According to r²SCAN+D3(BJ), WSTe (space group Pm) (-1% uniaxial strain along [010]) has a density of states within about 0.4 eV of the Fermi level of 0.242 states/eV per atom, an energy relative to the unstrained cell of 1.098 meV/atom and a uniaxial stress, positive in tension of -1.509 GPa. At the DFT-PBEsol level, Hf5Nb3C8 (space group P4/mmm) (+0.75% biaxial strain in the (100) plane) shows a density of states within about 0.4 eV of the Fermi level of 0.250 states/eV per atom, an energy relative to the unstrained cell of 2.349 meV/atom and a mean in-plane stress, positive in tension of 4.403 GPa. According to DFT-r2SCAN, Zr2Sb2TeSe (space group P21/m, monoclinic) (under 3 GPa) has a density of states within about 0.4 eV of the Fermi level of 0.483 states/eV per atom. According to DFT-PBE, intermetallic PdCo (space group P-3m1, trigonal) (biaxial ε_∥ = -1%, (0001) plane) (remark: not the ground state; doubtful: the average over energy may be far from the value at the Fermi level itself, and can even change the other way) has a density of states within about 0.4 eV of the Fermi level of 1.042 states/eV per atom. According to PBE+D3(BJ), TiMo2VTe8 (titanium molybdenum vanadium telluride) (space group Pm, monoclinic) has a density of states within about 0.4 eV of the Fermi level of 0.515 states/eV per atom. According to DFT-PBEsol, RuCo3NiSi10 (space group Cm) (+2% uniaxial strain along [010], other dimensions held) has a density of states within about 0.4 eV of the Fermi level of 0.368 states/eV per atom, an energy relative to the unstrained cell of 4.412 meV/atom and a uniaxial stress, positive in tension of 5.304 GPa. At the DFT-PBE level, Ti8CN3 (space group C222, orthorhombic) (biaxial ε_∥ = +2.4%, (001) plane) shows a density of states within about 0.4 eV of the Fermi level of 0.534 states/eV per atom. At the DFT-r2SCAN level, WRu3O8 (space group P2/m) (+1.5% biaxial strain in the (001) plane) (remark: doubtful: the average over energy may be far from the value at the Fermi level itself, and can even change the other way) shows a density of states within about 0.4 eV of the Fermi level of 0.522 states/eV per atom. According to DFT-PBEsol, Hf3Nb3Al2C4 (space group P3m1) has a density of states within about 0.4 eV of the Fermi level of 0.324 states/eV per atom. According to PBE+D3(BJ), CuMgS2 (space group P-6m2) has a density of states within about 0.4 eV of the Fermi level of 0.465 states/eV per atom. At the r²SCAN+rVV10 level, TiMo3S8 (titanium molybdenum sulfide) (space group P-6m2, hexagonal) (remark: doubtful: the average over energy may be far from the value at the Fermi level itself, and can even change the other way) shows a density of states within about 0.4 eV of the Fermi level of 0.115 states/eV per atom. At the DFT (LDA) level, MoFeB (molybdenum iron boride) (space group Fmmm, orthorhombic) (biaxial ε_∥ = +3%, (001) plane) shows a density of states within about 0.4 eV of the Fermi level of 0.803 states/eV per atom and a largest spin moment on one atom of 1.733 μB. At the DFT-PBE level, WMo2VS8 (tungsten molybdenum vanadium sulfide) (space group P3m1, trigonal) ((0001) plane strained biaxially by +3%, remaining dimensions unchanged) shows a density of states within about 0.4 eV of the Fermi level of 0.154 states/eV per atom, a spin polarisation near the Fermi level of -27.73 % and a largest spin moment on one atom of 0.714 μB. At the DFT-PBE level, TaNbC2 (tantalum niobium carbide) (space group P-6m2, hexagonal) (at the lattice parameters of TaNbN2) shows a density of states within about 0.4 eV of the Fermi level of 0.682 states/eV per atom. According to DFT-PBE, VNbO4 (vanadium niobium oxide) (space group I-4m2, tetragonal) (FM ordering) has a density of states within about 0.4 eV of the Fermi level of 0.514 states/eV per atom, a spin polarisation near the Fermi level of 87.03 % and a largest spin moment on one atom of 1.495 μB. According to DFT-PBE, NbRh6Ge6 (niobium rhodium germanide) (space group P6/mmm, hexagonal) has a density of states within about 0.4 eV of the Fermi level of 0.470 states/eV per atom. According to rVV10, As3Ga3N4Sb2 (space group P3m1, trigonal) (under 3 GPa) has a density of states within about 0.4 eV of the Fermi level of 0.356 states/eV per atom. According to DFT-PBEsol, Au3Cu5Sn8 (space group Pm) (+3% uniaxial strain along [001], other dimensions held) has a density of states within about 0.4 eV of the Fermi level of 0.337 states/eV per atom, an energy relative to the unstrained cell of 9.024 meV/atom and a uniaxial stress, positive in tension of 4.515 GPa. According to DFT-PBEsol, intermetallic AuGa4 (space group Ccce, orthorhombic) has a density of states within about 0.4 eV of the Fermi level of 0.349 states/eV per atom. According to revPBE, TiNb3O8 (space group Immm) (at 8 GPa) has a density of states within about 0.4 eV of the Fermi level of 0.516 states/eV per atom. At the DFT-PBE level, intermetallic TiLi2 (space group P63/mmc, hexagonal) (remark: doubtful) shows a density of states within about 0.4 eV of the Fermi level of 0.882 states/eV per atom and a largest spin moment on one atom of 1.437 μB. At the DFT (LDA) level, Hf3Nb2S10 (hafnium niobium sulfide) (space group I4/mmm, tetragonal) shows a density of states within about 0.4 eV of the Fermi level of 0.703 states/eV per atom. At the DFT-PBE level, GeMn2O4 (space group Fd-3m, cubic) (remark: not the ground state; doubtful) shows a density of states within about 0.4 eV of the Fermi level of 0.175 states/eV per atom and a spin polarisation near the Fermi level of 55.63 %. According to DFT-PBE, Nb3Si (niobium silicide) (space group I-4, tetragonal) (biaxial ε_∥ = -1.5%, (001) plane) has a density of states within about 0.4 eV of the Fermi level of 0.737 states/eV per atom, an energy relative to the unstrained cell of 4.322 meV/atom and a mean in-plane stress, positive in tension of -2.897 GPa.